Computed values

Q: What does HSE06@PBE give for ordered Sn₀.₅Ge₀.₅S₀.₅Se₀.₅ (No. 6) (+3% isotropic strain within the (001) plane)?
A: The calculated Eg^dir is 1.490 eV.

Q: What does r2SCAN+rVV10 give for Na2Cu4S3 (C2/m) (-1.2% biaxial strain in the (010) plane)?
A: The calculated Eg^dir is 0.192 eV.

Q: What does LDA give for the hafnium platinum selenide HfPtSe₄ (No. 10) (remark: doubtful: the gap is so narrow that the bands may be crossed or inverted)?
A: The calculated Eg^dir is 0.472 eV.

Q: What does HSE06@PBE give for Ge3Si3N8 (C2) (-1% uniaxial strain along [100])?
A: The calculated Eg^dir is 4.374 eV.